{"compound": "enol Hhfac adsorbed on bare In₀.₅Ga₀.₅As(110)", "system": "intact molecule, surface coverage 0.69 nm^-2", "method": "r²SCAN+rVV10", "remark": "the alloy is an ordered stand-in", "adsorbate charge state from Bader charge analysis (net charge, electron gain negative) [e]": -0.93, "vacuum level shift upon adsorption [eV]": 0.33}